Calculated properties

gallium nitride, (V_N–Be_Ga) defect complex, charge +1, spin 1/2, about C3v symmetry, nucleus: Ga with 3 N at 1.90 to 1.91 Å, with the most spin, mean of 3 alike by PBEsol on HSE06 geometries (remark: this charge is never the stable one; the isotropic part lacks core polarization) → isotropic ⁶⁹Ga hyperfine coupling a 185 MHz, axial ⁶⁹Ga hyperfine coupling b (A∥ = a + 2b) 33.4 MHz